DFT results

Formula, Case, Functional, Remark, Result
Cr_Ga at the 180° domain wall parallel to (10-10) in hexagonal wurtzite GaN, "IDB* boundary (zigzag), defect carrying charge 0, sheet density of one defect per 99 Å²", HSE06 on r²SCAN+rVV10 geometries, not checked against measurements, defect–domain-wall binding energy (positive = attractive) 0.269 eV; unsigned energy difference of the defect between the two domains 0.000 eV
B_Ga complexed with Sc_Ga at the (21-30) wall between 180° domains in wurtzite-structured GaN, "IDB*-type boundary kinked every 2½ cells, advancing by displacement of its kinks, defect in the 0 charge state occupying (0.333, 0.667, 0) and (-0.667, -0.333, 0) of the non-polar parent structure's cell, 87 Å² of wall per defect", r²SCAN+rVV10, not checked against measurements, defect–domain-wall binding energy (positive = attractive) 0.330 eV; unsigned energy difference of the defect between the two domains 0.000 eV
Fe_Ti–V_O pair at a (100)-oriented 180° domain wall of tetragonal BaTiO₃, "a, b of SrTiO₃, q = +1, defect at (0.5, 0.5, 0.5)/(0, 0.5, 0.5) of the non-polar parent cell, 65 Å² of wall plane per defect", r²SCAN+rVV10, "not checked against measurements; uncorrected for its images' field, which can attract the wall", defect–domain-wall binding energy (positive = attractive) 0.039 eV; unsigned energy difference of the defect between the two domains 0.001 eV
F_N at the 180° domain wall parallel to (21-30) in hexagonal wurtzite GaN, "IDB*-type boundary kinked every 2½ cells, advancing by displacement of its kinks, defect in the +2 charge state, 87 Å² of wall per defect", r²SCAN+rVV10, "not checked against measurements; uncorrected for its images' field, which can attract the wall", defect–domain-wall binding energy (positive = attractive) 0.360 eV; unsigned energy difference of the defect between the two domains 0.000 eV
vacant O site at the 180° domain wall lying in the (010) plane of the polar o-phase (Pca2₁) of Hf₀.₅Zr₀.₅O₂, "with the tetragonal pattern kept and the polar layers in register, cations ordered in planes that alternate along c, at -2% biaxial strain across the polar axis, charge 0, defect at (0.25, 0.75, 0.25) of the non-polar parent's cell, 3-fold O site, one defect per 53 Å² of wall", PBEsol on r²SCAN+rVV10 geometries, not checked against measurements, defect–domain-wall binding energy (positive = attractive) 0.095 eV; unsigned energy difference of the defect between the two domains 0.008 eV
Y impurity replacing Hf at the 180° DW on (010) in the polar o-phase (Pca2_1) of HfO₂, "tetragonal-preserving, in-register wall, -2% biaxial strain normal to the polar direction, q=-1, defect at (0, 0, 0) in non-polar parent coordinates, wall area per defect 52 Å²", r²SCAN+rVV10, "not checked against measurements; the wall is held partway through a step, so it depends on the defects' spacing; uncorrected for its images' field, which can attract the wall", defect–domain-wall binding energy (positive = attractive) 0.195 eV